With ωB97M(2)//PBE0-D3(BJ), we obtain for the gas-phase reaction Ir(acac)3 → Ir(acac)2(CH3) + CH3C(O)CHCO (acac: acetylacetonate) (remark: not checked against measurements) a reaction enthalpy at 298 K of 227.0 kJ/mol.
With CCSD(T)//PBE0-D3(BJ), we obtain for the gas-phase reaction NbI5 + NH3 → NbI4(NH2) + HI (remark: not checked against measurements) a reaction enthalpy at 298 K of 28.5 kJ/mol.